Simulation summary

rock salt AlN with Be on 4.17% of the cation sites and Zr on 4.17% of the cation sites, stress-free, one quasi-random Al44Be2Zr2N48 cell by r²SCAN+rVV10 (remark: not checked against measurements) => a-axis length 4.068 Å
calcium and tin co-doped zinc blende GaN, 16.7 at.% Ca and 16.7 at.% Sn on the cation sublattice, unstressed, disorder represented by a single Ga32Ca8Sn8N48 quasirandom cell by r²SCAN+rVV10 (remark: not checked against measurements) => a-axis length 4.684 Å
polar Pca2₁ phase of Hf0.25Zr0.75O2 with 6.25 cat.% Ca and compensating vacancies on 3.12% of O sites, unstressed, disorder represented by a single Zr23Hf7Ca2O62 quasirandom cell by r²SCAN+rVV10 (remark: not checked against measurements) => a-axis length 5.267 Å, cell length b 5.055 Å, unit-cell parameter c 5.114 Å
rutile TiO2 with 1 Mg for Ti and 1 O vacancy in 8 formula units, lowest arrangement found, (101) film clamped to the lattice of MoO2, space group P1, the ideal rutile cell's axes by GGA-PBEsol (remark: not checked against measurements; for one orientation of the dopants; the film keeps a shear from its dopants' order) => unit-cell dimension a 4.627 Å, unit-cell dimension b 4.846 Å, c-axis length 2.944 Å
planar-constrained hexagonal h-GaN with 16.7% of the cations replaced by Be and 16.7% by Ti, unstressed, disorder represented by a single Ga32Be8Ti8N48 quasirandom cell by r2SCAN meta-GGA (remark: not checked against measurements) => a-axis length 3.252 Å, unit-cell parameter c 4.683 Å
polar orthorhombic (Pca21) ZrO2 with Y on 6.25% of the cation sites and Cl on 3.12% of the anion sites, stress-free, one quasi-random Zr30Y2O62Cl2 cell by GGA-PBEsol (remark: not checked against measurements) => a-axis length 5.297 Å, cell length b 5.101 Å, unit-cell parameter c 5.109 Å
cubic rocksalt (B1) GaN with zinc and germanium substituting 4.17% and 4.17% of the cations, respectively, unstressed, disorder represented by a single Ga44Zn2Ge2N48 quasirandom cell by r2SCAN meta-GGA (remark: not checked against measurements) => a-axis length 4.222 Å
perovskite BaTiO3 with 1 La for Ba and 1 Al for Ti in 8 formula units, one quasi-random cell, stress-free, space group R3m, pseudocubic axes a ≤ b ≤ c by DFT-LDA (remark: not checked against measurements) => unit-cell dimension a 3.920 Å, unit-cell dimension b 3.920 Å, c-axis length 3.920 Å, cell volume per formula unit 60.22 Å³, mean metal–anion–metal bridging angle between octahedra 176.3 deg
polar Pca2₁ phase of ZrO2 with 12.5 cat.% Tb and compensating vacancies on 3.12% of O sites, unstressed, disorder represented by a single Zr28Tb4O62 quasirandom cell by r²SCAN+rVV10 (remark: not checked against measurements; a more distorted form of the stress-free polar phase is lower) => a-axis length 5.290 Å, cell length b 5.107 Å, unit-cell parameter c 5.161 Å
cubic rocksalt (B1) GaN with zinc and tin substituting 4.17% and 4.17% of the cations, respectively, unstressed, disorder represented by a single Ga44Zn2Sn2N48 quasirandom cell by DFT-LDA (remark: not checked against measurements) => a-axis length 4.205 Å
h-BN-like ZnO with 8.33% Ca substitution on the cation sublattice, layers constrained to be planar, Zn44Ca4O48 SQS supercell, one configuration, coherent with wurtzite (0001) at -2% biaxial strain by GGA-PBEsol (remark: not checked against measurements) => a-axis length 3.207 Å, unit-cell parameter c 5.444 Å
zinc blende AlN with In on 8.33% of the cation sites and Gd on 8.33% of the cation sites, stress-free, one quasi-random Al40In4Gd4N48 cell by DFT-LDA (remark: not checked against measurements) => a-axis length 4.463 Å
zinc blende AlN with B on 12.5% of the cation sites and La on 12.5% of the cation sites, stress-free, one quasi-random Al36B6La6N48 cell by r2SCAN meta-GGA (remark: not checked against measurements) => a-axis length 4.458 Å
polar orthorhombic (Pca21) HfO2 with Ba on 6.25% of the cation sites and Ta on 12.5% of the cation sites, unstressed, disorder represented by a single Hf26Ta4Ba2O64 quasirandom cell by HSE06 hybrid DFT (remark: not checked against measurements) => a-axis length 5.292 Å, cell length b 5.077 Å, unit-cell parameter c 5.091 Å
lithium and scandium co-doped zinc blende ZnO, 16.7 at.% Li and 16.7 at.% Sc on the cation sublattice, unstressed, disorder represented by a single Zn32Li8Sc8O48 quasirandom cell by r2SCAN meta-GGA (remark: not checked against measurements) => a-axis length 4.572 Å
h-BN-like ZnO with 8.33% Cd substitution on the cation sublattice, layers constrained to be planar, Zn44Cd4O48 SQS supercell, one configuration, coherent with wurtzite (0001) at -3% biaxial strain by DFT-LDA (remark: not checked against measurements) => a-axis length 3.121 Å, unit-cell parameter c 5.616 Å
wurtzite GaN co-doped with Ca (4.17% of cation sites) and Ge (4.17% of cation sites), unstressed, disorder represented by a single Ga44Ca2Ge2N48 quasirandom cell by GGA-PBEsol (remark: not checked against measurements) => a-axis length 3.203 Å, unit-cell parameter c 5.210 Å
wurtzite ZnS with 8.33% Ca on the cation sublattice, unstressed, disorder represented by a single Zn44Ca4S48 quasirandom cell by DFT-LDA (remark: not checked against measurements) => a-axis length 3.800 Å, unit-cell parameter c 6.166 Å
Ruddlesden-Popper Sr5Ti4O13 with 2 Zr for Ti in 2 formula units, lowest arrangement found, stress-free, space group Cc, the ideal Ruddlesden-Popper cell's axes a ≤ b by GGA-PBEsol (remark: not checked against measurements) => unit-cell dimension a 3.937 Å, unit-cell dimension b 3.937 Å, c-axis length 36.209 Å, cell volume per formula unit 280.57 Å³, mean metal–anion–metal bridging angle between octahedra 168.4 deg, max. cell-angle deviation from 90° 0.1 deg
cubic rocksalt (B1) GaN with magnesium and tantalum substituting 4.17% and 2.08% of the cations, respectively, unstressed, disorder represented by a single Ga45Mg2TaN48 quasirandom cell by r²SCAN+rVV10 (remark: not checked against measurements) => a-axis length 4.222 Å
layered hexagonal Al0.75Sc0.25N with its layers held flat and As on 4.17% of the anion sites, unstressed, disorder represented by a single Al36Sc12N46As2 quasirandom cell by r2SCAN meta-GGA (remark: not checked against measurements) => a-axis length 3.426 Å, unit-cell parameter c 4.366 Å
beryllium and germanium co-doped zinc blende GaN, 12.5 at.% Be and 12.5 at.% Ge on the cation sublattice, unstressed, disorder represented by a single Ga36Be6Ge6N48 quasirandom cell by r²SCAN+rVV10 (remark: not checked against measurements) => a-axis length 4.420 Å
h-BN-like ZnO with 25% Be substitution on the cation sublattice, layers constrained to be planar, Zn36Be12O48 SQS supercell, one configuration, coherent with wurtzite (0001) at -1% biaxial strain by GGA-PBEsol (remark: not checked against measurements) => a-axis length 3.061 Å, unit-cell parameter c 5.285 Å
Pd3Be [Cmcm] by RPBE => unit cell dimension a 2.9274 Å, unit cell dimension b 9.6866 Å, c-axis length 7.7552 Å
zinc and germanium co-doped zinc blende AlN, 8.33 at.% Zn and 8.33 at.% Ge on the cation sublattice, unstressed, disorder represented by a single Al40Zn4Ge4N48 quasirandom cell by DFT-LDA (remark: not checked against measurements) => a-axis length 4.361 Å
perovskite BaTiO3 with 2 N for O and 1 O vacancy in 8 formula units, lowest arrangement found, stress-free, space group P1, pseudocubic axes a ≤ b ≤ c by DFT-LDA (remark: not checked against measurements) => unit-cell dimension a 3.933 Å, unit-cell dimension b 3.955 Å, c-axis length 3.991 Å, cell volume per formula unit 62.08 Å³, mean metal–anion–metal bridging angle between octahedra 172.4 deg, max. cell-angle deviation from 90° 0.1 deg
magnesium and tantalum co-doped zinc blende GaN, 16.7 at.% Mg and 8.33 at.% Ta on the cation sublattice, unstressed, disorder represented by a single Ga36Mg8Ta4N48 quasirandom cell by GGA-PBEsol (remark: not checked against measurements) => a-axis length 4.563 Å
perovskite phase of GdScO3, (111) layer biaxially strained by -2%, P21/c space group, pseudocubic axes a, b, c sorted from shortest to longest by GGA-PBEsol (remark: not checked against measurements) => unit-cell dimension a 3.866 Å, unit-cell dimension b 3.947 Å, c-axis length 3.947 Å, cell volume per formula unit 60.14 Å³, mean metal–anion–metal bridging angle between octahedra 141.1 deg, max. cell-angle deviation from 90° 2.5 deg
h-BN-like GaN with 8.33% Fe substitution on the cation sublattice, layers constrained to be planar, unstressed, disorder represented by a single Ga44Fe4N48 quasirandom cell by GGA-PBEsol (remark: not checked against measurements) => a-axis length 3.314 Å, unit-cell parameter c 4.701 Å
polar orthorhombic ZrO2 doped with 3.12% Mg (cation-site basis) with both compensating (1.56%) and uncompensated (1.56%) vacancies on the O sites, unstressed, disorder represented by a single Zr31MgO62 quasirandom cell by HSE06 hybrid DFT (remark: not checked against measurements) => a-axis length 5.254 Å, cell length b 5.053 Å, unit-cell parameter c 5.087 Å
strontium and germanium co-doped zinc blende GaN, 4.17 at.% Sr and 4.17 at.% Ge on the cation sublattice, unstressed, disorder represented by a single Ga44Sr2Ge2N48 quasirandom cell by DFT-LDA (remark: not checked against measurements) => a-axis length 4.495 Å
wurtzite ZnO doped with Na on 8.33% of cation sites and charge-compensated by vacancies on 4.17% of the O sites, unstressed, disorder represented by a single Zn44Na4O46 quasirandom cell by GGA-PBEsol (remark: not checked against measurements) => a-axis length 3.263 Å, unit-cell parameter c 5.256 Å